crystal; case; theory; remark; ionisation energy [eV]
Sc₂SeTe₂; 2D sheet, -2.4% uniaxial strain in its plane, at right angles to a shortest lattice vector; DFT-PBEsol; doubtful; 5.16
CdI₂ (cadmium iodide); 2D sheet, +1.6% biaxial strain in its plane; DFT (LDA); -; 6.60
Hf₂Se₃Te; 2D sheet, +2.4% biaxial strain in its plane; PBE+SOC; -; 4.86
WMoS4; sheet, +2% uniaxial strain in its plane, at right angles to a shortest lattice vector, other dimensions held; DFT-PBEsol; -; 5.88
MoSe₂ (molybdenum diselenide); 2D sheet; DFT-PBEsol; -; 5.35
GaS (gallium(II) sulfide); 2D sheet, +3% biaxial strain in its plane; LAK; -; 6.46
SnO₂ (tin dioxide); 2D sheet; HSEsol; -; 9.65
V₂Se₃Te; 2D sheet, on the lattice of Mo2Se3Te; DFT-PBE; doubtful; 5.00